Simulation summary

MoO2Br2 adsorbed on Si-terminated Mo3Si(110) precovered with 8.9 Si per nm², 1.35 nm² cell | rev-vdW-DF2 | shortest Mo–Si bond length between adsorbate and surface: 2.47 Å | shortest bond from adsorbate Mo to surface Mo: 3.36 Å | shortest Br–Mo bond length between adsorbate and surface: 2.86 Å | shortest O–Si bond length between adsorbate and surface: 1.65 Å | maximum Mo–Br bond distance in the adsorbate: 2.56 Å | maximum Mo–O bond distance in the adsorbate: 2.33 Å
pristine β-Ga2O3(010), Zn atom (in C2H5Zn; bonded to C, and to 2 O and Ga of the surface) of reacted ZnEt2 (split into C2H5Zn (on Ga and O) and C2H5 (on Ga)), surface concentration Γ = 0.73 nm⁻² | r²SCAN+rVV10 (remark: the surface is metastable, as it has a lower form; other products may be lower) | interatomic distance between bonded Zn and C atoms: 1.99 Å | shortest Zn–O bond length to the surface: 1.88 Å | longest Zn–O(surf) bond length: 1.95 Å | interatomic distance of the Zn-Ga bond (adsorbate to substrate): 2.64 Å | vertical distance above the highest heavy atom of the adsorbate-free surface: 0.9 Å
a-SiC:H with 42 at.% H (modeled as Si40C44H60), reaction Si-CH3 + CH3OH → Si-OCH3 + CH4 of one molecule with one Si-CH3 bond, typical Si–C bond of 1.88 Å, with 4 C around the attacked Si and 3 H plus 1 Si on the leaving C, at angles of 106°, 108° and 120° to the bond, reactant complex | r²SCAN+rVV10 (remark: the glass is a bond-switching model) | Bader charge on the attacked Si atom: 2.78 e | QTAIM charge of the leaving C atom: -0.76 e | Bader charge of the oxygen from the molecule: -1.19 e | net Bader charge on the transferring H: 0.60 e
initially bare amorphous HfO2, then modified (O replaced by 2 F: 10.0 per nm²), recoil ejection of HfF from the surface, kick along the outward normal to the group HfF as a whole with ligands that it shared with its neighbours, which has 5 Hf-O, 2 Hf-F and 1 F-Hf bonds to the surface and whose Hf lies 3.97 Å below the highest atom, 1.19 nm² cell at 0 K | r²SCAN+rVV10 on r²SCAN geometries (remark: not checked against measurements; a learned potential made the glass) | energy cost of removing a neutral HfF group with both fragment and surface held rigid: 21.21 eV
niobium nitride Nb2N (P-31m), F_i defect, energetically preferred site, F with 4 Nb and 3 N neighbors | r2SCAN (remark: rough, from a coarse k-mesh) | defect relaxation volume: 8.3 Å^3
amorphous In-Ga-Zn oxide (In:Ga:Zn = 1:3:6), O atom (bonded to 2 Ga and 1 Zn; 3.52 Å from the defect) at an O vacancy (charge 0; the missing O was bonded to 4 Zn; nearest metals Zn at 1.6 Å, Zn at 1.8 Å, Zn at 1.8 Å, Zn at 2.9 Å and Zn at 3.1 Å) | LAK on r²SCAN geometries (remark: such values missed their lab check; a learned potential made the glass) | ¹⁷O quadrupole coupling constant (C_Q): 4.99 MHz
4H-SiC (P63mc), N_C–P_Si pair, 4H polytype, charge 0, Cs symmetry, local vibrational mode: the 2nd highest of 3, mostly of atoms other than the defect's P and N, in a phonon gap | r2SCAN | fraction of the mode's kinetic energy on a C atom 1.80 Å from the defect's P atom (largest fraction among 3 such atoms): 0.36 | kinetic energy fraction of the mode localized on the 2nd largest contributor of the 3 C neighbors at 1.80 Å from the defect P: 0.15 | fraction of the mode's kinetic energy on a C atom 1.80 Å from the defect's P atom (3rd largest fraction among 3 such atoms): 0.13 | fraction of the mode's kinetic energy on a Si atom 2.52 Å from the defect's P atom (larger fraction of 2 such atoms): 0.08 | fraction of the mode's kinetic energy localized on the defect's P atom: 0.04 | fraction of the mode's kinetic energy on a Si atom 2.52 Å from the defect's P atom (smaller fraction of 2 such atoms): 0.04
Mo(110)-(2×1)-O, 0.5 ML O in threefold hollow sites, one impact of a neutral 50 eV Ar atom, incident at 55° from the normal, on a line that passes 1.28 Å from O 1.1 Å above the top and 1.56 Å from Mo at the top, slab at 0 K | RPBE on r²SCAN geometries (remark: not checked against measurements; one trajectory, not a mean) | residual energy change ΔE (relaxed slab and departed species at rest minus unperturbed slab and free projectile): 1.90 eV
clean GaAs(110), surface Ga atom (bonded to 3 As, and to P of the adsorbate; 0.5 Å below the adsorbate-free surface's top heavy atom) beside intact adsorbed PH3, surface concentration Γ = 0.74 nm⁻² | r²SCAN+rVV10 | shortest Ga–As bond length: 2.43 Å | maximum Ga–As bond length: 2.45 Å | d(Ga–P_ads): 2.48 Å
diffusion of the pair of substitutional Cl and a vacancy on Al sites along the (211) twin boundary in θ-CuAl2 | PBEsol (remark: not checked against measurements; a lower path may exist) | ΔEm ([01-1]): 1.13 eV | in-plane migration barrier perpendicular to [01-1]: 1.13 eV | migration barrier along the easiest direction, referenced to bulk: -0.03 eV | migration barrier in the easiest direction minus the bulk's, plus the segregation energy: -0.58 eV
Rh (Fm-3m), Br randomly substituted for Rh, defect-to-lattice-site ratio 5.8:100, frozen ions, orientationally averaged | LDA + Kubo-Greenwood on PBEsol geometries | electrical resistivity in the T → 0 limit: 22.9 μΩ·cm | concentration-normalised residual resistivity of the defects: 4.0 μΩ cm per % of sites
oxygen vacancy with 2 incorporated fluorine atoms near the interface of amorphous ZrO2 on amorphous Al2O3, within non-crystalline Al2O3, 0.1 Å from interface no. 1 | HISS (remark: one site in one model; the defect moves or rebonds away from this site; a lower structure may be missing; a nearby site is lower; a lower state of another sort isn't counted; includes a wider rearrangement of the stack; its depth differs with its charge; not checked against measurements) | passivation energy gain relative to 2 free F atoms (positive = bound), for charge +2 both with and without the added atoms: 4.00 eV | passivation energy gain relative to 2 free F atoms (positive = bound), for the Fermi level at EV in a-ZrO2: 4.00 eV